First-principles data

crystal & symmetry & case & functional & remark & density of states N(E) averaged over approximately EF ± 0.4 eV [states/eV per atom] \\
\hline
NbGe3O8 & R-3m, no. 166 & at 2.5 GPa & DFT (PBEsol) & doubtful: the average over energy may be far from the value at the Fermi level itself, and can even change the other way & 0.199 \\